{"formula": "LiZnNbO4", "sg": "Imma, no. 74", "xc": "r²SCANh", "calculated band gap [eV]": 3.17}
{"formula": "Mg2PdAgSnSb", "sg": "Pmm2, no. 25", "xc": "r²SCAN+rVV10", "calculated band gap [eV]": 0.00}